a single aluminum adatom on the clean (100) surface of silicon with a p(2×2) buckled-dimer reconstruction was studied in transition-state theory on PBEsol with r2SCAN+rVV10's prefactor (remark: the same calculation in r2SCAN+rVV10 missed its lab check on barriers), where its rate constant k_hop(25 °C) per path, second easiest direction equals 32000 s⁻¹, its rate constant k_hop(100 °C) per path, second easiest direction equals 1.6e+06 s⁻¹, its rate constant k_hop(250 °C) per path, second easiest direction equals 1.5e+08 s⁻¹ and its rate constant k_hop(400 °C) per path, second easiest direction equals 1.8e+09 s⁻¹.
Carbon at an interstitial site (C_i) in low quartz (silica) (charge 0) was studied in r2SCAN (remark: such values missed their lab check), where its initial-state O 1s BE shift vs. pristine bulk (one atom at 3.2 Å from the defect center, lower-valued of 2 distinct environments there) equals -0.19 eV, its initial-state O 1s core-level binding energy shift relative to the pristine crystal for an atom 3.2 Å from the defect center (higher value of 2 inequivalent site types at that distance) equals 0.16 eV, its O 1s initial-state CLS (binding-energy scale, perfect-crystal reference) of one atom at a distance of 3.3 Å from the defect centre equals 0.07 eV, its O 1s initial-state CLS (binding-energy scale, perfect-crystal reference) of one atom at a distance of 3.4 Å from the defect centre equals 0.11 eV and its O 1s initial-state CLS (binding-energy scale, perfect-crystal reference) of one atom at a distance of 4.8 Å from the defect centre equals -0.13 eV.
Within rev-vdW-DF2, O in place of one Al atom in the top plane of the Al-terminated RuAl(100) surface (O relaxes off the site) (remark: this method missed its lab check on pure metals; metastable, as the impurity lies lower away from the site) is found to have an incorporation energy of O in place of Al (vs. gaseous H2O less H2 for O, crystalline Al for the removed atom) of 2.17 eV and a segregation energy ΔE_seg referenced to a like site 5.8 Å beneath the surface (negative values favour this site) of -2.57 eV.
A Zn atom (bonded to 4 O; to 5 O without the defect; 2.65 Å from the defect) at an O vacancy holding one H (charge +1; as H on metal; the missing O was bonded to 1 Ga and 3 Zn; nearest metals Ga at 1.9 Å, Zn at 2.1 Å, Zn at 2.7 Å, Zn at 3.3 Å and Zn at 3.4 Å) in a-InGaZnO4 (low density, 5.53 g/cc) was studied in r2SCAN (remark: not checked against measurements; a learned potential made the glass; without the cell's charged background, about 0.2 eV higher per unit of positive charge; with the core hole its sign may differ), where its Zn 1s binding energy shift in the initial-state approximation, relative to the Zn mean in the pristine film equals 0.34 eV and its ΔEB(Zn 1s, initial state) with respect to the same site in the defect-free cell equals 0.20 eV.
Within DD-r2SCAN, a vacancy–manganese defect pair (Vac_Ga–Mn_Ga) in wurtzite gallium nitride (net spin 1 μB at charge +2 and 2 μB at charge +1) (remark: the spin is unsure; may be a broken-symmetry spin state; such values missed their lab check) is found to have an Eem for electron capture at q = +2 (vertical, if radiative) of 2.18 eV, a vertical photoionization energy for electron emission from charge state +1 of 3.51 eV, a classical (Franck-Condon) emission energy for radiative hole capture at charge +1 of 0.18 eV and a vertical optical transition energy for hole ionization at q = +2 of 1.51 eV.
The O atom (of those within 4 Å) whose 1s level changes most at an O vacancy holding one H (charge -1; with two electrons trapped on metals) in amorphous ternary oxide containing gallium and zinc in a mole ratio of 1 to 2 was studied in r2SCAN (remark: such values missed their lab check; a learned potential made the glass; some sites may ionize in a larger cell; some sites include a lasting rearrangement of the glass; most sites are probably less stable than at charge +1), where its mean magnitude of the ¹⁷O quadrupolar coupling constant C_Q over 5 sites equals 3.66 MHz, its unsigned ¹⁷O QCC (C_Q), min. over 5 sites equals 2.52 MHz, its greatest magnitude of C_Q = e²qQ/h for ¹⁷O among 5 sites equals 5.71 MHz and its 1σ scatter of absolute ¹⁷O C_Q values over 5 sites equals 1.35 MHz.
the gas-phase dissociative electron attachment e⁻ + TiOI2 → TiI2 + O⁻ was studied in PBE0-D3(BJ)//ωB97X-D3(BJ) (remark: not checked against measurements), where its 0 K thermochemical limit for the reaction equals 4.86 eV.
Within CCSD(T) with measured sublimation enthalpies, the reaction MoCp(CO)2(NO)(g) → Mo(s) + 1/2 C2H4(g) + C2H2(g) + HCN(g) + 3 CO(g) is found to have a ΔH(298 K) of reaction of 2.71 eV.
CO2 on fluorinated monoclinic HfO2(001) with F_br at 7.6 nm⁻² (coverage 0.95 per nm², intact) was studied in HSE06-D3//r2SCAN+rVV10 (remark: not checked against measurements; one of several forms of this termination; the surface is metastable, as it has a lower form), where its adsorption energy E_ads (negative = exothermic) equals -0.52 eV.
Within ωB97M(2)//PBE0-D3(BJ), the gas-phase reaction CrO2(NH2)2 → CrO2(NH2) + NH2 (remark: not checked against measurements) is found to have a reaction enthalpy for bond cleavage at 298 K of 306.8 kJ mol⁻¹.
An O atom (bonded to 1 Ga and 2 Zn; 2.69 Å from the defect) at an O vacancy holding one H (charge -1; as H on metal; the missing O was bonded to 2 Ga and 2 Zn; nearest metals Ga at 1.3 Å, Zn at 1.8 Å, Zn at 2.0 Å, Zn at 3.1 Å and Ga at 3.6 Å) in amorphous mixed oxide of indium, gallium and zinc in the atomic proportions 1:3:6 was studied in HSE06 on r2SCAN geometries (remark: such values missed their lab check; a learned potential made the glass; metals trap two of the electrons, and in HSE06 such forms are almost never as stable as charge +1; includes a lasting rearrangement of the glass), where its ¹⁷O quadrupolar coupling constant C_Q equals 5.77 MHz.
Within rev-vdW-DF2, the reaction between adsorbed cyclo[C(C(C)(CH))CCC(CH3)(O)CHCH] and adsorbed O that yields adsorbed cyclo[C(C(C)2)CCC(CH3)(O)CHCH] and OH on Ru(10-11) is found to have a dTS(C-H), breaking bond of 1.52 Å, a length of the forming H-O bond in the transition state of 1.19 Å, an imaginary frequency of the transition state (magnitude, rigid slab) of 1522 cm⁻¹, a net Bader charge on the adsorbate in the activated complex of -2.69 e and a zero-point energy correction to the forward activation energy of -0.15 eV.
Within transition-state theory on rev-vdW-DF2//r2SCAN+rVV10 (no better than guessing on published processes), the initial uptake of bis(cyclopentadienyl)ruthenium after the inhibitor pyridine (100 Pa; a full layer wherever it stays) on bare TiN(100) versus amorphous SiO2 with 4.1 OH per nm² (precursor at 10 Pa) (remark: this method missed its lab check on sticking probabilities; first steps on ideal surfaces, not a film's selectivity; one patch of a glass that a learned potential made; the slab has a lower form; this approach missed its lab check on selectivity; uptake on TiN(100) may be too low) is found to have a lg of the uptake rate on TiN(100) relative to that on SiO2, at 150 °C of -28.5, a lg of the uptake rate on TiN(100) relative to that on SiO2, at 250 °C of -23.9 and a lg of the uptake rate on TiN(100) relative to that on SiO2, at 350 °C of -20.6.
Ru on Hf's site in free-standing monolayer 1T-HfS2 was studied in r2SCAN+rVV10 + SOC (remark: an unsure charge correction; such values missed their lab check), where its (2+/+) double donor level above the valence band equals -1.15 eV, its (2+/+) double donor level below the conduction band equals 2.72 eV and its (+2/+1) transition level referenced to vacuum equals -7.79 eV.
Within LAK + Boltzmann transport with a constant mean free path, Sc3TlB (Pm-3m, #221) (r2SCAN structure) (remark: not checked against measurements) is found to have a three-axis average of the transverse orbital MR at a field-mean free path product of 100 T nm of 0.46 %, a three-axis average of the transverse orbital MR at a field-mean free path product of 1000 T nm of 15 %, an orbital magnetoresistance with field parallel to current (average of three axes, B times mean free path = 100 T nm) of 0.15 % and an orbital magnetoresistance with field parallel to current (average of three axes, B times mean free path = 1000 T nm) of 4.6 %.
Within LDA, charge-compensated La/Si co-doped polar orthorhombic Hf0.5Zr0.5O2 (Pca2_1) with La on 6.25% and Si on 3.12% of cation sites and vacancies on 1.56% of O sites (stress-free, one quasi-random Zr15Hf14La2SiO63 cell) (remark: not checked against measurements) is found to have a calculated Eg (counting any defect levels) of 3.80 eV.
t-Hf0.5Zr0.5O2:Sr (P42/nmc) with 3.12% Sr on the cation sublattice and 1.56% charge-compensating V_O on the O sublattice (clamped to the polar phase's (111) plane at +2% biaxial strain, in its own lowest orientation, one quasi-random Zr16Hf15SrO63 cell) was studied in r2SCAN+rVV10 (remark: the tetragonal cell is distorted, and is tetragonal only on average), where its effective coordination of Sr atoms equals 7.5, its mean bond length of strontium atoms equals 2.498 Å, its effective coordination of Hf atoms equals 6.4, its mean bond length of hafnium atoms equals 2.131 Å, its effective coordination of Zr atoms equals 6.4 and its mean bond length of zirconium atoms equals 2.145 Å.
Within PBEsol, the Co vacancy on Si-terminated fluorite CoSi2(311) (ideal cut, lowest-energy termination) (remark: the same calculation in r2SCAN missed its lab check on pure metals' adatoms; a lower path may exist; a lower form of the defect may exist; may depend on the cell's size; this ideal face wouldn't be stable in equilibrium) is found to have a barrier height for migration along the [0-11] direction of 1.13 eV.
the gas-phase dissociation TaF4(NCO)⁺ → TaF3(NCO) + F⁺ was studied in ωB97M-V//ωB97X-D3(BJ) (remark: not checked against measurements), where its dissociation energy D_0 equals 12.47 eV.
adsorbed TaCl5 on 4H-SiC(0001):OH with every surface Si site bearing one OH (coverage 1.02 per nm², intact) was studied in r2SCAN+rVV10 (remark: an idealized termination), where its d_min(Ta_ads···O_surf), nonbonded equals 3.60 Å and its largest Ta-Cl bond length change, adsorbed minus free molecule equals 0.040 Å.
Within r2SCAN+rVV10, lanthanum replacing hafnium paired with a vacancy of oxygen at the 180-degree domain wall on (010) in polar orthorhombic (Pca21) Hf0.5Zr0.5O2 (with the tetragonal pattern reversed and the polar layers in register, which is locally Pbca, cations ordered in planes that alternate along c, charge +1, defect at (0, 0, 0) and (0.25, -0.25, -0.25) of the non-polar parent's cell, 3-fold O site, one defect per 53 Å² of wall, wall moving with oxygen crossing the cation plane) (remark: not checked against measurements; the defect partly reverses its neighbours; the defect changes its form as the wall passes; a layer can be half reversed, so the wall's places are only nominal; a lower path may be missing; a lower form on the path isn't counted; a well on the path isn't counted; an upper bound; uncorrected for its images' field, which can attract the wall) is found to have an Ea for the wall step through the defect, easier direction of 1.271 eV and a domain-wall step barrier through the defect, harder direction of 1.513 eV.
[MoO2(OH)(H2O)3]⁺ + H⁺ + e⁻ = [MoO(OH)2(H2O)3]⁺ (aqueous) was studied in ωB97M-V/SMD//B3LYP-D4 with no outer waters (remark: this method missed its lab check; the method's mean absolute error on like measurements is 0.49 V), where its standard reduction potential on the SHE scale equals 0.38 V.
Arsenic on the aluminum site (As_Al) in α-alumina (R-3c, #167) (neutral, averaged over directions) was studied in HSE06 (partly with r2SCAN force constants) + T-matrix and Boltzmann transport (remark: the same calculation in r2SCAN missed its lab check), where its lattice contribution to the thermal conductivity at room temperature with 1 × 10¹⁷ defects per cm³ equals 37.3 W m-1 K-1, its lattice component of the thermal conductivity at room temperature with 1 × 10¹⁸ defects per cm³ equals 37.1 W m-1 K-1, its 300 K lattice thermal conductivity at a defect density of 1E19 cm-3 equals 35.7 W m-1 K-1, its lattice thermal conductivity κL (300 K, 1e20 defects/cm³) equals 28.0 W m-1 K-1 and its κL at room temperature with 1 × 10²¹ defects/cm³ equals 14.6 W m-1 K-1.
C2H5* dissociation to CH3CH* + H* at the (0001) surface of cobalt was studied in rev-vdW-DF2 (remark: this method missed its lab check), where its activation barrier relative to the adsorbed reactant equals 0.42 eV.